| Compound | Space group | Case | Functional | Remark | Result |
|---|---|---|---|---|---|
| interstitial Cu in amorphous TiSi | - | relaxed from the largest voids, mean over sites | r²SCAN | a learned potential made the glass | Bader effective charge of Cu at the easiest hop's saddle, positive for electron loss -0.74 e; Bader volume of Cu at the saddle point of the lowest-barrier hop 15.0 Å^3; μ(Cu) at the saddle point, lowest-barrier hop 0.0 μB; d_min(Cu–X), X = any atom, at the lowest-energy-barrier saddle point 2.23 Å |
| bond scission in a free Rh(OH)₂ molecule to form Rh(OH) and OH | - | - | CCSD(T)//ωB97X-D3(BJ) | not checked against measurements | energy required to break the bond at T = 0 K 3.39 eV |
| AlN | P6₃mc | ordered alloy formed by replacing 1 out of every 8 Al atoms with Ge, wurtzite structure, neutral Al7GeN8 cell of symmetry P3m1, in tension along [0001], other stresses relaxed | PBEsol | - | true stress at 1% tensile strain 2.52 GPa; true stress at 2.5% tensile strain 6.47 GPa; true stress at 5% tensile strain 13.1 GPa; true stress at 7.5% tensile strain 19.5 GPa; true stress at 10% tensile strain 24.9 GPa; true stress at 12.5% tensile strain 29.2 GPa |
| formation of the SnOI⁺/I⁻ ion pair (cation rearranged) in electron collisions with free SnOI₂ molecules | - | - | PBE0-D3(BJ)//ωB97X-D3(BJ) | not checked against measurements | 0 K thermochemical threshold energy 6.53 eV |
| SiI* → I* + Si* on Ni/Si-terminated NiSi(111) | - | - | harmonic transition-state theory on r2SCAN+rVV10//rev-vdW-DF2 | the same calculation in rev-vdW-DF2 missed its lab check on barriers | decadic logarithm of the forward rate coefficient in s⁻¹ at 200 °C 7.8; decadic logarithm of the forward rate coefficient in s⁻¹ at 300 °C 8.6; decadic logarithm of the forward rate coefficient in s⁻¹ at 400 °C 9.1; base-10 logarithm of the per-site reverse rate constant in s⁻¹ at 300 °C and unit coverages 4.8 |
| interstitial O at the asymmetric 52.2° grain boundary (3 -4 0)/(2 -11 10) (Σ75) in bcc Mo | - | site ranked 119 of 142 from the most stable by a learned potential, 0.67 solute atoms per nm² | PBEsol + Landauer transport | the same calculation in r2SCAN missed its lab check on pure metals' clean boundaries | additional specific resistance due to the solute 0.028 fΩ m²; specific resistance 0.934 fΩ m²; mean probability of electron backscattering into the (3 4̄ 0) grain for incidence from that grain 53.5 %; mean probability of electron backscattering into the (2 1̄1 10) grain for incidence from that grain 52.8 %; ballistic Landauer conductance per unit area 0.5693 ×10¹⁵ S/m² |
| amorphous SiO2 with 4.1 OH per nm² | - | etch step (*O)SiF3 + H2S(g) → *OH + SiF3(SH)(g) (H2S breaking the last Si-O back bond; once the site has reacted with 2 HF), at the Si that starts bonded to F at 1.56, F at 1.57, F at 1.57 and O at 1.60 Å, whose 1.60 Å bond breaks, 1.45 nm² cell | rev-vdW-DF2//r2SCAN+rVV10 | not checked against measurements; one patch of a glass that a learned potential made; one site of one small amorphous model; the surface is metastable, as it has a lower form | E_ads of the reactant (negative if bound) -0.42 eV; ΣE(isolated products) − ΣE(isolated reactants) 0.79 eV; reaction energy ΔE at the most favourable site found (isolated reactants to isolated products) 0.59 eV; reaction energy before product desorption (relative to isolated reactants) 0.33 eV |
| amorphous TiO2 | - | reaction Ti-O + H2 → Ti-H + H-O of one molecule with one Ti-O bond, at one 2.22 Å bond picked as typical, with the attacked Ti bonded to 6 O, and the leaving O to 4 Ti at angles of 101°, 109° and 141° to the bond | r2SCAN+rVV10 | this method missed its lab check on reaction energies; a learned potential made the glass; other bonds change too; the search is unsure in glasses with a metal; reducing the cations instead may be far more favourable; includes a lasting rearrangement of the glass | reaction free energy (25 °C, 1 bar of each gas) 2.31 eV; reaction free energy (400 °C, 1 bar of each gas) 2.83 eV; reaction free energy (900 °C, 1 bar of each gas) 3.52 eV |
| InGaZnO₄ quenched into the amorphous state at 3 K ps⁻¹ | - | O atom (bonded to 3 Ga; 2.97 Å from the defect) at an O vacancy holding one H (charge +1; as H on metal; the missing O was bonded to 1 In and 2 Ga; nearest metals Ga at 1.5 Å, Ga at 2.0 Å, In at 2.5 Å, In at 3.2 Å and Ga at 3.6 Å) | r²SCAN | not checked against measurements; a learned potential made the glass; includes a lasting rearrangement of the glass; without the cell's charged background, about 0.2 eV higher per unit of positive charge; with the core hole its sign may differ | O 1s binding energy shift without final-state effects, relative to the O average in the defect-free film 0.74 eV; O 1s binding energy shift without final-state effects, relative to the same atom in the absence of the defect -0.08 eV |
| clean rutile-SnO₂(110) slab | - | O atom (in ClMoO2; bonded to Mo, and to Sn of the surface) of the adsorbed product of the step MoO2Cl2 → MoO2Cl* + Cl*, coverage 0.78 per nm² | r2SCAN ΔSCF on r2SCAN+rVV10 geometries | not checked against measurements; the product may have lower forms | O 1s XPS shift due to initial-state effects, relative to Mo-bound O in MoO₂Cl₂ vapor 0.43 eV |
| pseudomorphically strained Co thin film on an adsorbate-free TaC(100) substrate | - | - | r2SCAN+rVV10 | this method missed its lab check on wetting | per-atom atomization energy of the first adsorbed monolayer, to free atoms and the bare substrate 3.78 eV |
| diamond cubic Si | - | substitutional rhenium dopant, charge -1, no free-carrier scattering | PBEsol (partly with r2SCAN force constants) + T-matrix and Boltzmann transport | the same calculation in r2SCAN missed its lab check on dopants that give free carriers; from a small supercell, whose images affect the defect strongly | κ_L at 300 K with 1 × 10¹⁷ defects/cm³ 130 W/m·K; κ_L at 300 K with 1 × 10¹⁸ defects/cm³ 122 W/m·K; phonon contribution to the thermal conductivity at 300 K with 1 × 10¹⁹ defects per cm³ 95.8 W/m·K; κ_latt(300 K) at a defect concentration of 1×10²⁰ cm⁻³ 49.1 W/m·K |